Task: estimate the r2SCAN meta-GGA result for tin replacing antimony in InAlSb₂ (P4̄m2, #115) (1 out of 16).
Answer: calculated widest gap in the density of states around EF 0.821 eV and calculated gap between the highest occupied and lowest unoccupied levels 0.000 eV

Q: What does GGA-PBEsol give for the (100) surface of InGaAlN3 (P21) (4.9 Å film)?
A: The mean nearest-neighbor separation is 1.907 Å, the slab thickness between the outermost nuclei is 3.164 Å and the shortest nearest-neighbor distance is 1.845 Å.

Task: estimate the GGA-PBE result for TaWMo₂Ge₄Si₄ (Imm2, #44).
Answer: mean nearest-neighbour (NN) distance of tantalum for a coordination number of 10 2.707 Å

Task: estimate the LAK result for a (112̄0)-oriented surface of Al₂PAs (R3m, #160) (slab thickness = 7.9 Å).
Answer: calculated smallest direct gap 2.130 eV

Task: estimate the rev-vdW-DF2 result for a (112̄0)-oriented surface of InBNSb (P3m1, #156) (slab thickness = 3.6 Å).
Answer: electron affinity χ 4.07 eV

Task: estimate the SevenNet-l3i5 (machine-learned potential) result for a (112̄0)-oriented surface of TaNbC₂ (P6̄m2, #187) (slab thickness = 7.4 Å).
Answer: surface energy 1.94 J/m²

Q: What does PBEsol+D3(BJ) give for the (11-20) surface of CuGaOS (P3m1) (5.2 Å film)?
A: The density of electronic states g(E) within roughly 0.2 eV on either side of the Fermi level is 0.197 states/eV per atom.

Q: What does GGA-PBE give for the neutral nitrogen self-interstitial in θ-TaN (P6̄m2, #187) (simulation box of 36 atoms)?
A: The density of electronic states g(E) within roughly 0.4 eV on either side of the Fermi level is 0.105 states/eV per atom.